tetragonal MoTaTi4Zr2Ge4 (I4mm) by optB88-vdW (remark: doubtful: it includes the strain energy of another functional's geometry) => ZrTi2TaGe2–ZrTi2MoGe2 mixing energy (P4mm endmembers as reference) 3.549 meV atom⁻¹